First-principles data

Within RPBE, a 2D sheet of HfSnTeSSe2 is found to have a ΔE_mix vs. isostructural 2D HfSnS2Se2 and 2D HfSnTe2Se2 of 2.128 meV/atom.
A 2D sheet of Hf2Sn2Te3SSe4 was studied in WC (remark: doubtful: it includes the strain energy of another functional's geometry), where its ΔE_mix vs. isostructural 2D HfSnS2Se2 and 2D HfSnTe2Se2 equals 1.603 meV/atom.